Computed values

The H interstitial in BaPdTe (I4_1md) was studied in DD-RSH-CAM (remark: further charges may be stable), where its ε(+1/-1) − Ev equals 0.04 eV and its Ec − ε(+1/-1) equals 1.09 eV.
An Er-for-Ag substitution in AgCuAl2O4 (P-6m2) was studied in HSE06 (remark: further charges may be stable; 4f levels left out), where its ε(+2/+1) − Ev equals 0.96 eV, its Ec − ε(+2/+1) equals 1.38 eV, its ε(+1/0) − Ev equals 1.50 eV and its donor ionization energy (+1/0) equals 0.84 eV.